Al2O4Sn in R3 by HSE -> calculated least direct gap 4.88 eV, density 3.75 g/cm³, energy above competing phases 111 meV/atom
defect chalcopyrite Ga2HgS4, (110) surface by r2SCAN+rVV10 -> semilocal ionisation energy 7.53 eV, semilocal electron affinity 5.47 eV
LaIr in Fm-3m by GGA-PBE -> density 10.59 g/cm³, energy above competing phases 236 meV/atom, cohesive energy 6.23 eV/atom, states at Fermi level 0.12 per eV per atom
InSb (Hg knock-on, strain −1%) by VASP (LDA) -> displacement threshold 5.03 eV, least electron energy that displaces 344 keV, energy of the Frenkel pair 2.28 eV, barrier against return 0.205 eV
InAs with 47% GaAs, doped with 10^18.6 cm⁻³ Zn, grown at 700 °C with anion share 0.8 by HSE (33% exact exchange) with PBEsol spin-orbit shift -> acceptor level 0.0198 eV
β-GaO(OH) in Pmn21 by r²SCAN -> binding energy of a hydrogen-like donor 38.82 meV, orbital radius of a hydrogen-like donor 15.6 Å, static permittivity that screens a point charge 11.8
BLiO4Si in Pc by DD-r2SCANH -> calculated band gap 10.77 eV
TaNbMo in Fmm2 by r²SCAN -> volume 17.1 Å³ per atom
PRhY in P-62m by GGA-PBE -> density 7.15 g/cm³, energy above competing phases 35 meV/atom, cohesive energy 5.71 eV/atom, states at Fermi level 0.77 per eV per atom
TlMgCl3 in R-3 by HSE -> calculated least direct gap 4.79 eV
CrH6La2 in Fm-3m by HSE -> calculated least direct gap 0.88 eV
F3NbO in Imm2 by HSE06+D3 -> volume 13.2 Å³ per atom
chalcopyrite BCuSe2, (110) surface by band alignment in G0W0 (on r2SCAN's bands) -> ionisation energy by G0W0 5.43 eV, electron affinity by G0W0 3.18 eV
AsLu2Te in R-3m by GGA-PBE -> density 9.04 g/cm³, cohesive energy 4.77 eV/atom, states at Fermi level 0.37 per eV per atom
Ca6GaBiO2 in Fm-3m, (110) surface, another cut by r²SCAN -> surface energy 1.14 J/m²
inverse perovskite InLa3N by GGA-PBE -> formation energy -0.87 eV per atom